First-principles data

formula & symmetry & method & remark & formation energy [eV per atom] \\
\hline
Ag4Cl3Br & Pm-3m & AM05 & - & -0.3 \\
SrNiSi$_2$ (strontium nickel silicide) & #160 & GGA-PBEsol & - & -0.5 \\
BaGa$_2$SiSe$_6$ & #1 & r2SCAN+D3(BJ)-ATM & doubtful: it includes the strain energy of another functional's geometry & -1.1 \\
LuGa$_2$Ge$_2$ (lutetium gallium germanide) & #139 & HSE & - & -0.1 \\
LaScGa2 & P4/mmm & r2SCAN+SOC & - & -0.7 \\
NiAu4Cd & P4/mmm & HSE & - & 0.0 \\
MgTlO$_6$I & #149 & RPA@r2SCAN & - & -1.1 \\
NiAlPSe & #160 & PET-OMat-S (machine-learned potential) & - & -0.4 \\